First-principles data

- Ru(CH3C(CH)CHC(CH2)CH3) on the Ru(10-15) surface: rev-vdW-DF2 (remark: this method missed its lab check) E_f [reference phases: Ru(s), CH4(g), H2(g)] 4.02 eV